amorphous InGaZnO4, O atom (bonded to 2 Ga and 1 Zn; 3.09 Å from the defect) at an O vacancy (charge +2; the missing O was bonded to 2 Ga and 1 Zn; nearest metals Zn at 1.6 Å, Ga at 2.3 Å, Ga at 2.3 Å, Ga at 2.6 Å and Ga at 3.2 Å); r2SCAN (remark: not checked against measurements; a learned potential made the glass; without the cell's charged background, about 0.2 eV higher per unit of positive charge; with the core hole its sign may differ); initial-state contribution to the O 1s binding energy shift from the average over O atoms in the defect-free film: 0.01 eV; O 1s binding energy shift without final-state effects, relative to the same atom in the absence of the defect: -0.08 eV
α-cristobalite SiO2(101) surface with 4.9 single silanol groups per nm², surface O atom (bonded to Si, and to Sn of the adsorbate; 0.4 Å below the adsorbate-free surface's top heavy atom) beside the adsorbed product of the step O-Sn(NMe2)3* + NH3 → O-Sn(NH2)(NMe2)2* + HNMe2 (earlier: Sn(NMe2)4 binds at O-H and loses NMe2 as HNMe2), surface coverage 0.61 nm⁻²; HSE06 ΔSCF on r2SCAN+rVV10 geometries (remark: its lab check passed, but had no case like this; the product may have lower forms); O 1s BE (vs. E_vac of the adsorbate-free surface, one-point calibration to experiment): 536.86 eV; binding energy offset of the oxygen 1s photoemission peak from the substrate's own peak: -1.10 eV